Simulation summary

crystal, case, method, remark, adsorption energy (negative if bound) [eV]
AlEt3 adsorbed on β-Si3N4(0001) with 6.0 OH and 6.0 NH per nm², "molecular adsorbate, areal density 0.67 nm⁻²", HSE06-D3//r2SCAN+rVV10, "not checked against measurements; counts from the monomer, though the vapour can be largely dimers; the surface is metastable, as it has a lower form", -1.31